Computed values

Compound & Space group & System & Method & Result \\
\hline
MnFe$_{4}$Co$_{2}$ & Fmm2, no. 42 & substitutional ruthenium on the iron site (Ru$_{\mathrm{Fe}}$) (next to 6 Fe and 2 Mn), 12.5% Ru & GAM & density of states N(E) averaged over approximately E$_{F}$ ± 0.4 eV 0.926 states/eV per atom; spin polarisation in the vicinity of the Fermi level -22.17 %; total magnetization of the cell 31.59 Bohr magnetons; highest spin magnetic moment among all atomic sites 2.792 Bohr magnetons \\
Y$_{6}$PtIn$_{2}$ & P-62m, no. 189 & substitutional aluminum on the indium site (Al$_{\mathrm{In}}$), 1 in 6 & mBEEF & density of states N(E) averaged over approximately E$_{F}$ ± 0.4 eV 1.271 states/eV per atom \\
C15 PuPt$_{2}$ & - & neutral plutonium vacancy defect (Vac$_{\mathrm{Pu}}$), 24-atom cell & HISS & density of states N(E) averaged over approximately E$_{F}$ ± 0.4 eV 0.779 states/eV per atom; spin polarisation in the vicinity of the Fermi level 37.55 %; total magnetization of the cell 38.73 Bohr magnetons; highest spin magnetic moment among all atomic sites 5.256 Bohr magnetons \\
TaWSe$_{4}$ & P-6m2, no. 187 & substitutional antimony on the tungsten site (Sb$_{\mathrm{W}}$), 1 in 4 & r2SCAN+rVV10 & density of states N(E) averaged over approximately E$_{F}$ ± 0.4 eV 0.440 states/eV per atom \\
Ti4AuN3 & P63/mmc & B substituting for N (site 2 of 2), 16.7% B & MS-PBEl & density of states N(E) averaged over approximately E$_{F}$ ± 0.4 eV 0.485 states/eV per atom \\
Co$_{5}$PdHfGe$_{4}$ & Amm2, no. 38 & - & WC & density of states N(E) averaged over approximately E$_{F}$ ± 0.4 eV 0.751 states/eV per atom \\
Au$_{3}$Cu & Pm-3m, no. 221 & - & optB86b-vdW & density of states N(E) averaged over approximately E$_{F}$ ± 0.4 eV 0.295 states/eV per atom \\
Ca$_{2}$Cu$_{2}$AsSb & P-6m2, no. 187 & neutral interstitial arsenic (As$_{\mathrm{i}}$), 24-atom cell & GGA-PBEsol & density of states N(E) averaged over approximately E$_{F}$ ± 0.4 eV 0.270 states/eV per atom \\
Ge$_{13}$C & I-4m2, no. 119 & neutral germanium vacancy defect (Vac$_{\mathrm{Ge}}$) (site 2 of 7), 28-atom cell & r²SCAN & density of states N(E) averaged over approximately E$_{F}$ ± 0.4 eV 0.168 states/eV per atom \\
LaThPt$_{4}$Si$_{4}$ & C2/m, no. 12 & substitutional arsenic on the silicon site (As$_{\mathrm{Si}}$) (site 2 of 2), 1 in 12 & r2SCAN+SOC & density of states N(E) averaged over approximately E$_{F}$ ± 0.4 eV 0.378 states/eV per atom \\
filled skutterudite BaPt$_{4}$Ge$_{12}$ & - & - & GGA-PBEsol & density of states N(E) averaged over approximately E$_{F}$ ± 0.4 eV 0.484 states/eV per atom \\
Sc4BiTe2Se & P2/m & W substituting for Bi, 1 in 4 & r²SCAN & density of states N(E) averaged over approximately E$_{F}$ ± 0.4 eV 0.582 states/eV per atom \\